With r2SCAN, we obtain for MnCrO3(OH) (space group Pm, #6) a magnetic moment per atom of 0.0 Bohr magnetons per atom. Calculations on CuCl2 (space group Pca21, #29) with r2SCAN+rVV10 yield a magnetic moment per atom of 0.0 Bohr magnetons per atom. With r2SCAN, we obtain for Ni3PtSi2 (space group P-62m) (no spin) a ΔEf of -0.6 eV atom⁻¹. Calculations on TiWCo2Si2 (space group I-42d, #122) with HSE06 yield a calculated VBM–CBM gap of 1.5 eV. With HSE06, we obtain for RbLa(O2)2 (space group I4/mcm, #140) (non-spin-polarized) a calculated minimum direct energy gap of 5.14 eV and a crystallographic density Dx of 4.23 g/cm³. With r2SCAN, we obtain for K2Mn3O4 (space group Fddd, #70) a magnetic moment per atom of 0.6 Bohr magnetons per atom. Calculations on Ag5Cu3S4 (space group C2/m) with r2SCANh yield a mean atomic volume of 20 Å³ per atom. Calculations on CaFeF6 (space group Cc, #9) with r2SCAN+U yield a mean atomic volume of 14 Å³ per atom. With r2SCAN, we obtain for Ba(NH2)2 (space group C2/m) (gap: G0W0, wavelength: 589, thickness: 500) a calculated Kane parameter Ep for the transition across the lowest direct bandgap of 1.81 eV. Calculations on wolframite-type ScNbO4 (space group P2/c, #13) with PBE yield a ΔEf of -3.1 eV atom⁻¹. Calculations on TiOF (space group Pmn21, #31) with r2SCAN+U (remark: the magnetic order is undecided) yield a highest magnetic moment on any atom of 0.68 Bohr magnetons, a saturation magnetic polarisation Js of 0.33 T and an energy by which FM order is favored over the best competing order of 0.0 meV per magnetic atom. With r2SCAN, we obtain for La2NiAu (space group P21/m, #11) a ΔEf of -0.6 eV atom⁻¹. Calculations on Ta4MnNi (space group I422, #97) (non-spin-polarized) with r2SCAN yield a ΔEf of -0.1 eV atom⁻¹. Calculations on LiRe2O6 (space group P42/mnm, #136) with r2SCAN yield a density of states at the Fermi energy of 0.359 per eV per atom. Calculations on HgSbO3 (space group P-31m, #162) with r2SCAN+rVV10 yield a magnetic moment per atom of 0.0 Bohr magnetons per atom. With PBE, we obtain for Ta5ReRu4 (space group R-3m, #166) a bulk modulus of 250 GPa.